Simulation summary

rVV10 predicts that F<sub>6</sub>NiSn<sub>2</sub> (P-3, #147) (alternating spin-up and spin-down (10-10) planes) has a calculated energy band gap of 1.67 eV.
r²SCAN gives InLaMgZn<sub>2</sub> (C2, #5) (remark: doubtful: it includes the strain energy of another functional's geometry) a configurational energy (I-4m2 ordering taken as zero) of 22.10 meV atom⁻¹.